AlBP$_2$ (P3m1); SCAN; average volume per atom 15.8 Å³ per atom
SiCl4 (I-42m); r²SCAN+D3(BJ); average volume per atom 28.3 Å³ per atom
In$_4$BAs$_2$PSb$_2$ (Cm), ε$_{biax}$ = -2.4% in the (001) plane; r²SCAN+D3(BJ)-ATM; average volume per atom 25.7 Å³ per atom
NbZn6Sn (P4/mmm); optB88-vdW; average volume per atom 17.0 Å³ per atom
GaInBP$_3$ (P3m1), under uniaxial strain of -3% in the [0001] direction; AM05; average volume per atom 18.6 Å³ per atom
AlSc$_3$O (Pmmm); MACE-MPA-0 (machine-learned potential); average volume per atom 17.2 Å³ per atom
ordered MgS$_{0.25}$Se$_{0.75}$ (Pm$\bar{3}$m), 3 GPa; PBEsol; average volume per atom 18.7 Å³ per atom
Sn$_7$C (Cm); r2SCAN; average volume per atom 29.7 Å³ per atom